Compound & Symmetry & System & Method & Remark & Result \\
\hline
lithium scandium arsenide Li₃ScAs₂ & No. 164 & - & PBEsol & - & lowest ω_opt(Γ) (< 0 if imaginary) 133.6 1/cm \\
titanium oxide Ti₄O₅ & No. 87 & - & GFN1-xTB (tight binding) & without LO-TO splitting & highest phonon wavenumber at q = 0 (without LO–TO splitting) 388 1/cm \\
LaLu₃N₂Se₂F₂ & No. 8 & - & HSE12 & doubtful: it includes the strain energy of another functional's geometry & mixing energy relative to La₂NSeF and Lu₂NSeF in the C2/m structure 45.05 meV atom⁻¹ \\
ordered SrAgP₀.₅As₀.₅ & No. 187 & at p = 2 GPa & HSE06 & - & cell parameter a 4.451 Å; unit-cell edge length c 8.186 Å; mass density 5.875 g cm⁻³; mean NN distance 2.802 Å; shortest bond length from Sr to its first coordination sphere 3.267 Å; d_max from Sr to its first coordination shell 3.303 Å \\
LiInSSe & No. 24 & - & optB88-vdW & - & ΔE_f -1.01 eV per atom \\
Ba₂SeH₂ & No. 139 & - & r2SCAN-L & - & calculated E_g (direct) 2.319 eV \\
L12-ordered Au₃Cu & - & - & HSE06 & doubtful: the k-mesh, or the interpolation on it, may be too coarse & electronic density of states near the Fermi level (within about 0.2 eV) 0.286 states/eV per atom; mean Fermi velocity ⟨v_F⟩ 9.668 10⁵ m/s \\
Al4P3As & R-3m & - & r2SCAN & - & average volume per atom 16.6 Å³ per atom \\